First-principles data

Formula, Space group, Case, Theory, Remark, Result
intermetallic Ni₂AuCuSn₄, P-3m1, "(10-10) slab, 10.5 Å thick film", WC, -, computed energy band gap 0.00 eV
indium gallium aluminum nitride (InGa₃AlN₅), Imm2, "neutral vacant Al site (Va_Al), 50-atom supercell, referenced to the pure elements", HSE, doubtful: it includes the strain energy of another functional's geometry, defect formation energy 9.58 eV